Computed values

macedonite (PbTiO₃), substitutional magnesium impurity at the titanium site (Mg_Ti), growth conditions chosen to minimise the dopant's formation energy, chemical potentials of -4.88 eV (Mg) and -8.05 eV (Ti) referenced to the elements by r2SCAN with HSE06 band edges + a polaron self-interaction correction (remark: not checked against measurements) -> formation energy with Fermi level at valence band top (charge -1) 2.48 eV
amorphous In-Zn-O with In:Zn = 1:1, O atom (bonded to 1 In and 3 Zn at 1.95 to 2.48 Å), pristine, quenched model 4 by r2SCAN with semicore states (remark: such values missed their lab check; a learned potential made the glass; the sign means little, as η is near 1) -> quadrupole coupling C_Q of ¹⁷O 4.19 MHz
H interstitial in amorphous In-W-O (In:W = 14:1), q = -1, d(H–In) = 1.89 Å, 2.17 Å, d_min(H···O) = 2.46 Å by r²SCAN (remark: a learned potential made the glass; this method's wavenumbers just missed their lab check) -> highest harmonic wavenumber of H 1301 cm-1, Bader charge of H -0.48 e
clean (100) surface of TiN, bis(ethylbenzene)molybdenum adsorbed on a full inhibitor layer of bis(dimethylamino)dimethylsilane (bound by SiMe2(NMe2)2 → SiC4H12N* + C2H6N*; 1.1 per nm²), 10 Pa gas pressure, 1.78 nm² cell by transition-state theory on r2SCAN+rVV10 (remark: not checked against measurements; a structure isn't fully relaxed; with estimated vibrations) -> log10 of the equilibrium fractional coverage by the intact molecule, ignoring reactions (250 °C) -7.4
a free-standing (110) film of 8 cation layers cut from cubic (fluorite, Fm-3m) CeO2, with 1 NH3 taken up on each face per 42 Å² cell by r2SCAN+rVV10 (remark: not checked against measurements) -> spacing between cation layers 1 and 2 (counted from the surface, mean of both faces) 1.694 Å, spacing between cation layers 2 and 3 (counted from the surface, mean of both faces) 2.034 Å, spacing between cation layers 3 and 4 (counted from the surface, mean of both faces) 1.864 Å, spacing between cation layers 4 and 5 (counted from the surface, mean of both faces) 1.961 Å
fluorine-on-oxygen substitutional defect in InGaZnO₄ (amorphous, low density, 5.53 g/cm³), O site with Ga–O = 1.90 Å, Zn–O = 2.02, 2.12 Å and In–O = 2.11 Å before defect formation by HISS (remark: a learned potential made the glass; not checked against measurements; one site in one model; the ion has left its site, so it's more like an interstitial near a neutral vacancy; includes a lasting rearrangement of the glass) -> transition level below conduction band (+1/-1) -0.11 eV
P42/nmc tetragonal ZrO₂:N (3.12% of anion sites) with charge-compensating V_O (1.56% of O sites), epitaxially matched to polar-phase (001) at -2% in-plane biaxial strain, oriented to minimize its own energy, Zr₃₂O₆₁N₂ cell by r2SCAN+rVV10 (remark: not checked against measurements) -> mean optical permittivity 5.21
O₃/β-Mo₂N(001) adsorption system, bare surface, adsorbed as the whole molecule, 0.69 per square nanometre by r2SCAN+rVV10 (remark: the surface is metastable, as it has a lower form; at best metastable, as a reacted form is lower in r2SCAN+rVV10) -> deformation energy of the surface 0.46 eV, deformation energy of the adsorbate 1.29 eV, interaction energy of the deformed adsorbate and surface -7.07 eV, nonlocal dispersion term of the adsorption energy -0.27 eV, zero-point energy change on adsorption 0.03 eV, highest harmonic wavenumber of the adsorbate 827 cm-1
bare anatase TiO2(101), ligand transfer O* + Hacac → O-H* + acac*, which hands acac to a top Ti atom (originally bonded to 5 O), 1.55 nm² cell by HSE06-D3(BJ)//r2SCAN+rVV10 (remark: not checked against measurements) -> adsorption energy before reaction (negative if bound) -1.34 eV, reaction energy (from the separated reactants to the product) -1.49 eV
isolated Cu adatom on Co(0001) covered with 0.25 ML of C by RPBE (remark: not checked against measurements; the added element's arrangement is assumed) -> hopping diffusion barrier in the easiest direction 0.171 eV
antipolar orthorhombic (Pbca) Hf₀.₅Zr₀.₅O₂ co-doped with 3.12 cat.% La and 3.12 cat.% Ta, fully relaxed, single Hf₁₅Zr₁₅LaTaO₆₄ SQS by PBEsol (remark: not checked against measurements) -> shortest edge of the pseudocubic cell 5.024 Å, middle edge of the pseudocubic cell 5.074 Å, longest edge of the pseudocubic cell 5.242 Å
clean molybdenum (110) surface, reaction [C8H17S]* + Mo(CO)6 → [C8H17S]Mo(CO)5* + CO at a full inhibitor layer of 1-octanethiol (bound by OctSH → C8H17S* + ½ H2; 5.9 per nm²), 10 Pa gas pressure, 1.54 nm² cell by transition-state theory on rev-vdW-DF2//r2SCAN+rVV10 (remark: not checked against measurements; a higher saddle may lie on the way; from a constrained structure, not a true saddle; other bonds change too; the top may be a constrained point on the way into the layer; with estimated vibrations) -> log10 of the net rate per site in s⁻¹, ignoring competing reactions (150 °C) -41.2, log10 of the net rate per site in s⁻¹, ignoring competing reactions (250 °C) -34.1, log10 of the net rate per site in s⁻¹, ignoring competing reactions (350 °C) -29.1
gaseous NbFCl4, name: tetrachlorofluoroniobium by ωB97M-V//ωB97X-D3(BJ) -> Nb 4d share of the extra electron's orbital in the relaxed anion 66 %, Cl 3p share of the extra electron's orbital in the relaxed anion 28 %, share of the extra electron's orbital in the relaxed anion that lies outside the free atoms' occupied shells 7 %, root-mean-square radius of the extra electron's orbital in the relaxed anion 1.7 Å
wurtzite-phase Zn₀.₆₇Mg₀.₃₃O(0001) layer between two iridium (111) contacts held at the same potential, 8 cation monolayers, chemically ordered with zigzag rows of the minor cation, single-domain state, abrupt contacts to fcc Ir strained onto the film by r2SCAN+rVV10 (remark: not checked against measurements; a band edge is near the Fermi level in r2SCAN+rVV10, so carriers may spill into the film) -> out-of-plane polarization in the film's middle as a share of the bulk's 103 %
bare Ru(0001), reaction MoO2Cl2 → MoO2Cl* + Cl* at a full inhibitor layer of acetylacetone (enol) (bound by Hacac → C5H7O2* + ½ H2; 2.5 per nm²), less one molecule per cell,, 1.57 nm² cell by rev-vdW-DF2//r2SCAN+rVV10 (remark: not checked against measurements) -> reaction energy (from the separated reactants to the adsorbed products) -2.98 eV
amorphous 2:1:3 indium-gallium-zinc oxide, Zn atom (bonded to 5 O; to 4 O without the defect; 3.70 Å from the defect) at an O vacancy (charge 0; the missing O was bonded to 1 In and 2 Zn; nearest metals In at 1.2 Å, Zn at 2.3 Å, Zn at 2.4 Å, In at 3.0 Å and Zn at 3.1 Å) by r²SCAN (remark: such values missed their lab check; a learned potential made the glass; includes a lasting rearrangement of the glass; the sign means little, as η is near 1) -> quadrupole coupling C_Q of ⁶⁷Zn -25.5 MHz, field-gradient asymmetry η 0.93